DFT results

CaGe₄O₉ (space group C2) / DFT-r2SCAN (remark: signs depend on the cell's orientation) / piezoelectric coefficient e14 -0.04 C/m² / piezoelectric coefficient e16 -0.79 C/m² / piezoelectric coefficient e21 -0.45 C/m² / piezoelectric coefficient e22 -1.22 C/m² / piezoelectric coefficient e23 -0.13 C/m² / piezoelectric coefficient e25 -0.10 C/m²
In7AlP8 (space group F-43m) / r2SCAN+rVV10 and r2SCAN (remark: signs depend on the cell's orientation) / piezoelectric coefficient e14 -0.04 C/m²
GaAl(PO4)2 (space group C2) / DFT-r2SCAN (remark: signs depend on the cell's orientation) / piezoelectric coefficient e14 -0.28 C/m² / piezoelectric coefficient e16 -0.04 C/m² / piezoelectric coefficient e21 -0.06 C/m² / piezoelectric coefficient e22 -0.07 C/m² / piezoelectric coefficient e23 0.07 C/m² / piezoelectric coefficient e25 -0.29 C/m²
MnSnRuO₆ (space group P4₂nm) / PBEsol+U (remark: signs depend on the cell's orientation) / piezoelectric coefficient e15 -0.17 C/m² / piezoelectric coefficient e31 -0.13 C/m² / piezoelectric coefficient e33 -0.16 C/m²
Ba₂As₆O₁₁ (space group P1) / DFT-r2SCAN (remark: signs depend on the cell's orientation) / piezoelectric coefficient e31 0.07 C/m² / piezoelectric coefficient e32 -0.43 C/m² / piezoelectric coefficient e33 -0.25 C/m² / piezoelectric coefficient e34 -0.24 C/m² / piezoelectric coefficient e35 0.01 C/m² / piezoelectric coefficient e36 0.33 C/m²
CdZn4O5 (space group I-4m2) / DFT-r2SCAN (remark: signs depend on the cell's orientation) / piezoelectric coefficient e15 -1.03 C/m² / piezoelectric coefficient e31 -0.82 C/m²
PdSnS (space group Pca2₁) / DFT-r2SCAN (remark: signs depend on the cell's orientation) / piezoelectric coefficient e15 -0.23 C/m² / piezoelectric coefficient e24 -0.18 C/m² / piezoelectric coefficient e31 -0.46 C/m² / piezoelectric coefficient e32 -0.20 C/m² / piezoelectric coefficient e33 0.31 C/m²
Mg4HgS5 (space group R3m) / DFT-r2SCAN (remark: signs depend on the cell's orientation) / piezoelectric coefficient e15 0.18 C/m² / piezoelectric coefficient e22 0.33 C/m² / piezoelectric coefficient e31 0.19 C/m² / piezoelectric coefficient e33 -0.40 C/m²